Computed values

When the reaction CoCp(CO)* → Co(CO)* + (Cp)* on Si-terminated CoSi2(111) is calculated with harmonic transition-state theory on optB88-vdW//rev-vdW-DF2 (remark: the same calculation in rev-vdW-DF2 missed its lab check on barriers), the lg(k$_{fwd}$/s⁻¹) at 200 °C is 10.0, the lg(k$_{fwd}$/s⁻¹) at 300 °C is 10.6, the lg(k$_{fwd}$/s⁻¹) at 400 °C is 11.0 and the log10 of the site-normalized backward rate constant in s⁻¹ at unit coverages, 300 °C is 7.6.